Calculated properties

Q: What does ωB97X-D3(BJ) give for the gas-phase oxygen transfer RhCl(PF3)2 + N2O → RhOCl(PF3)2 + N2 (remark: a species has a lower, rearranged form)?
A: The Rh-O bond length in the first product (bond formed by the reaction) is 1.77 Å, the Mayer bond order between the newly bonded Rh and O atoms in the first product is 1.43 and the first product's Hirshfeld charge on rhodium is 0.21 e.

Q: What does ωB97X-D3(BJ) give for the transition state of the gas-phase ligand exchange Rh(hfac)(CO)2 + AlH(CH3)2 → RhH(CO)2 + Al(hfac)(CH3)2 (singlet path, step 2 of 2; hfac: hexafluoroacetylacetonate)?
A: The d(Rh–O) for the bond broken by the reaction is 2.09 Å, the Mayer bond order for the rhodium–oxygen bond that undergoes cleavage in the reaction is 0.19, the d(Al–H) for the bond broken by the reaction is 1.96 Å, the Mayer bond order for the aluminum–hydrogen bond that undergoes cleavage in the reaction is 0.23, the d(Rh–H) for the bond formed by the reaction is 1.62 Å and the Rh-H MBO (bond formed on reaction) is 0.65.